Calculated properties

- reactant complex of the gas-phase ligand exchange Co(acac)2 + AlH(CH3)2 → CoH(acac) + Al(acac)(CH3)2, quartet; acac: acetylacetonate: ωB97X-D3(BJ) Al–O distance (bond formed in the reaction) 1.95 Å, Al-O MBO (bond formed on reaction) 0.40